Calculations on SnGeF4 in #20 with HSE06 (remark: doubtful: it includes the strain energy of another functional's geometry) yield a ΔE_mix vs. P41212 SnF2 and P41212 GeF2 of 0.726 meV atom⁻¹.